Computed values

The band of the Si-O stretch of OH bonded to Hf and Si (mixed with the torsion of OH bonded to Si; 2 modes per cell) at the reacting site before the step Hf-O-H* + GaMe3 → Hf-O-GaMe2* + CH4 (earlier: HfCl4 binds at O-H and loses Cl as HCl, then H2O replaces the grafted group's Cl with OH, releasing HCl (three times)) on α-cristobalite SiO2(101) slab bearing 4.9 single silanols (≡Si-OH) per square nanometer of surface (A_cell = 1.6 nm²) was studied in DFT-PBEsol (remark: not checked against measurements), where its integrated IR absorption intensity per cell, polarised along the surface normal equals 55 km/mol.